Computed values

Within PBEsol, GaGeO7ScSi (No. 1) (-1% biaxial strain parallel to (001)) (remark: doubtful) is found to have a hole mass (harmonic mean over directions) of 2.046 m_e. Ba3O9Ti2Zr (No. 25) (2.5 GPa) was studied in PW91 (remark: doubtful), where its hole mass (harmonic mean over directions) equals 1.232 m_e. Within PET-OMAD-S (machine-learned potential), AlGa2In3P6 (No. 8) (+0.75% biaxial strain parallel to (001)) is found to have an energy relative to the unstrained cell of 0.793 meV/atom and a mean in-plane stress, positive in tension of 0.755 GPa. Within PET-MAD-S 1.6 (machine-learned potential), In3Te4 (No. 227) is found to have a volume of 34.4 Å³ per atom. Mg2O5Zn3 (No. 44) was studied in MACE-MPA-0 (machine-learned potential), where its energy of formation equals -2.04 eV per atom. Within PBEsol, CaCO3 (Pnma) (on the lattice of PbCO3) is found to have a calculated band gap of 3.97 eV. Ba3Nb2O9Sr (No. 164) (strained +6.75% in shear between [1-100] and [11-20]) was studied in PBE, where its mean distance to the nearest neighbour equals 2.162 Å and its shortest distance from Ba to its first shell of neighbours equals 2.770 Å. Within MACE-MPA-0 (machine-learned potential), B5CCe (No. 99) is found to have an elastic constant C44 of 80.63 GPa.